Compound, Symmetry, Case, Method, Remark, Result
strontium calcium aluminum oxide (SrCaAl₂O₆), P4/mmm, +0.75% axial strain in the [001] direction, DFT-PBE, -, mean transverse normal strain -0.192 %
NbSb2, C2/m, -, SCAN, doubtful, DOS near EF (about ±0.2 eV) 0.147 states/eV per atom